Simulation summary

At the r²SCAN+rVV10 level, Rb₂TlAlSb₂ [Ibam, No. 72] shows a mean Rb Bader volume of 31.9 Å3, a mean Tl Bader volume of 31.9 Å3, a mean Al Bader volume of 11.9 Å3 and a mean Sb Bader volume of 53.6 Å3.
According to r2SCAN, Ba₃Ag₂Ge₄ [C2/m, No. 12] has a mean Ba Bader volume of 28.7 Å3, a mean Ag Bader volume of 27.0 Å3 and a mean Ge Bader volume of 29.3 Å3.
According to r2SCAN, RaPbZrTiO₆ [P4mm, No. 99] has a mean Ra Bader volume of 24.1 Å3, a mean Pb Bader volume of 20.9 Å3, a mean Zr Bader volume of 10.7 Å3, a mean Ti Bader volume of 7.0 Å3 and a mean O Bader volume of 13.4 Å3.
According to r2SCAN, PrMo6Se8 [R-3] has a 5d-projected local density of states at the Fermi level per eV per praseodymium atom of 0.25, a 4d-projected local density of states at the Fermi level per eV per molybdenum atom of 0.90 and a 4p-projected local density of states at the Fermi level per eV per selenium atom of 0.30.